MnRhPtIn in No. 119; r2SCAN+SOC; orbital contribution to the Mn magnetic moment with spins oriented along the c axis 0.028 μB; orbital contribution to the In magnetic moment with spins oriented along the c axis -0.002 μB; orbital contribution to the Mn magnetic moment with spins oriented along the a axis 0.024 μB; orbital contribution to the In magnetic moment with spins oriented along the a axis 0.001 μB
Li2EuSiS4 in I-42m; r2SCAN+SOC; orbital contribution to the Eu magnetic moment with spins oriented along the c axis -0.009 μB; orbital contribution to the Eu magnetic moment with spins oriented along the a axis -0.019 μB
Sc5FeCu4 in P4/mmm; r2SCAN+SOC; orbital contribution to the Fe magnetic moment with spins oriented along the c axis 0.057 μB
Mg3FeRh4 in Pmmm; r2SCAN+SOC; orbital contribution to the Fe magnetic moment with spins oriented along the c axis 0.057 μB; μ_orb of Fe (spins ∥ b) 0.056 μB
CoRh2Se2 in Ibam; r2SCAN+SOC; μ_orb of Co (spins ∥ b) 0.043 μB; μ_orb of Rh (spins ∥ b) 0.007 μB
Zr3Co2 in No. 71; r2SCAN+SOC; orbital contribution to the Co magnetic moment with spins oriented along the a axis 0.013 μB; orbital contribution to the Co magnetic moment with spins oriented along the c axis 0.008 μB
Ti3MnRu2 in P4/mmm; r2SCAN+SOC; orbital contribution to the Mn magnetic moment with spins oriented along the c axis 0.011 μB; orbital contribution to the Mn magnetic moment with spins oriented along the a axis 0.013 μB
Tl2CrCl5 in No. 123; r2SCAN+SOC; orbital contribution to the Cr magnetic moment with spins oriented along the c axis -0.013 μB; orbital contribution to the Cr magnetic moment with spins oriented along the a axis -0.019 μB
WFe3 in No. 71; r2SCAN+SOC; orbital contribution to the W magnetic moment with spins oriented along the c axis 0.053 μB; orbital contribution to the W magnetic moment with spins oriented along the a axis 0.011 μB
NbNi5Pt6 in No. 65; r2SCAN+SOC; orbital contribution to the Nb magnetic moment with spins oriented along the a axis -0.015 μB; orbital contribution to the Nb magnetic moment with spins oriented along the c axis -0.017 μB
AgCu2MnS4 in I-42m; r2SCAN+SOC; orbital contribution to the Mn magnetic moment with spins oriented along the a axis -0.001 μB
V3FeRu in No. 12; r2SCAN+SOC; orbital contribution to the Fe magnetic moment with spins oriented along [0.11 0 1] 0.053 μB; orbital contribution to the Ru magnetic moment with spins oriented along [0.11 0 1] 0.007 μB; μ_orb of Fe (spins ∥ b) 0.050 μB; μ_orb of Ru (spins ∥ b) 0.009 μB
Mn2WO5 in No. 15; r2SCAN+SOC; orbital contribution to the W magnetic moment with spins oriented along [1 0 0.89] -0.004 μB
MnNi8Al2 in No. 12; r2SCAN+SOC; orbital contribution to the Mn magnetic moment with spins oriented along [−0.19 0 1] 0.015 μB; orbital contribution to the Mn magnetic moment with spins oriented along [0.70 0 1] 0.018 μB
SrCa2LaCo in P4/mmm; r2SCAN+SOC; orbital contribution to the Sr magnetic moment with spins oriented along the c axis 0.005 μB; orbital contribution to the La magnetic moment with spins oriented along the c axis 0.009 μB; orbital contribution to the Sr magnetic moment with spins oriented along the a axis -0.001 μB; orbital contribution to the La magnetic moment with spins oriented along the a axis -0.024 μB
MoFe2ZnN in No. 123; r2SCAN+SOC; orbital contribution to the N magnetic moment with spins oriented along the c axis -0.004 μB; orbital contribution to the Fe magnetic moment with spins oriented along the a axis 0.059 μB